{"formula": "CoPt4Fe3", "sg": "I4/mmm", "xc": "v2-sregTM", "remark": "not the ground state; doubtful: the cells may be in different spin or electronic states, so their differences needn't come from the stated change", "mean density of states in a window of roughly ±0.4 eV centred on E_F [states/eV per atom]": 0.678, "spin polarization around the Fermi energy [%]": -24.28}
{"formula": "La4AsS7", "sg": "P-4m2", "xc": "SG4", "mean density of states in a window of roughly ±0.4 eV centred on E_F [states/eV per atom]": 0.180}
{"formula": "FeTa", "sg": "Pm-3m", "case": "spins parallel", "xc": "WC", "mean density of states in a window of roughly ±0.4 eV centred on E_F [states/eV per atom]": 0.803, "spin polarization around the Fermi energy [%]": 57.99, "maximum local spin moment [μ_B]": 1.160}
{"formula": "WLuO4", "sg": "I41/a", "xc": "GGA-PBEsol", "remark": "doubtful: the average over energy may be far from the value at the Fermi level itself, and can even change the other way", "mean density of states in a window of roughly ±0.4 eV centred on E_F [states/eV per atom]": 0.638}
{"formula": "TaMg2O3", "sg": "C2/m", "xc": "GGA-PBEsol", "remark": "doubtful: it relaxed to a cell whose proportions differ from the given one's by over 8%", "mean density of states in a window of roughly ±0.4 eV centred on E_F [states/eV per atom]": 0.314}
{"formula": "Pt3PdSe8", "sg": "R-3m", "xc": "r²SCAN+D3(BJ)", "mean density of states in a window of roughly ±0.4 eV centred on E_F [states/eV per atom]": 0.131}
{"formula": "Cd6SSeTe4", "sg": "P-3m1", "xc": "DFT-LDA", "mean density of states in a window of roughly ±0.4 eV centred on E_F [states/eV per atom]": 0.344}
{"formula": "Ta3WTe8", "sg": "P-6m2", "case": "at 4 GPa", "xc": "HSE", "mean density of states in a window of roughly ±0.4 eV centred on E_F [states/eV per atom]": 0.431}
{"formula": "FeN", "sg": "I4/mmm", "xc": "r²SCAN+SOC", "mean density of states in a window of roughly ±0.4 eV centred on E_F [states/eV per atom]": 0.822, "maximum local spin moment [μ_B]": 2.793, "maximum absolute m_orb over all atomic sites [μ_B]": 0.043}
{"formula": "Bi3Sn4In4Sb", "sg": "P-43m", "case": "at 2 GPa", "xc": "GGA-PBEsol", "remark": "doubtful", "mean density of states in a window of roughly ±0.4 eV centred on E_F [states/eV per atom]": 0.318}
{"formula": "Yb4SiSe3", "sg": "Cmmm", "xc": "r²SCAN", "remark": "doubtful: the average over energy may be far from the value at the Fermi level itself, and can even change the other way", "mean density of states in a window of roughly ±0.4 eV centred on E_F [states/eV per atom]": 6.288}
{"formula": "GaCo2Sc3", "sg": "P4/mmm", "case": "spins alternating (110) planes", "xc": "r²SCAN", "mean density of states in a window of roughly ±0.4 eV centred on E_F [states/eV per atom]": 0.535, "maximum local spin moment [μ_B]": 1.079}
{"formula": "Ni6UGe6", "sg": "P6/mmm", "xc": "HSE12", "mean density of states in a window of roughly ±0.4 eV centred on E_F [states/eV per atom]": 0.157, "spin polarization around the Fermi energy [%]": 5.36, "maximum local spin moment [μ_B]": 1.841}
{"formula": "Al12W", "sg": "Im-3", "xc": "optB88-vdW", "mean density of states in a window of roughly ±0.4 eV centred on E_F [states/eV per atom]": 0.330}
{"formula": "V2Se3", "sg": "P-31c", "xc": "GGA-PBEsol", "remark": "doubtful: it relaxed to a cell whose proportions differ from the given one's by over 8%", "mean density of states in a window of roughly ±0.4 eV centred on E_F [states/eV per atom]": 0.795, "spin polarization around the Fermi energy [%]": 11.58, "maximum local spin moment [μ_B]": 1.607}
{"formula": "Co5IrSc6", "sg": "Cmmm", "xc": "HSE", "mean density of states in a window of roughly ±0.4 eV centred on E_F [states/eV per atom]": 0.308, "spin polarization around the Fermi energy [%]": -2.67, "maximum local spin moment [μ_B]": 1.351}